Computed values

| Crystal | Symmetry | Case | Functional | Total moment difference (final − initial) [μ_B] |
|---|---|---|---|---|
| BaFe₄O₇ | P6₃/m, no. 176 | neutral vacant Ba site (VBa), Ba-rich growth conditions | r2SCAN+U | 0.0 |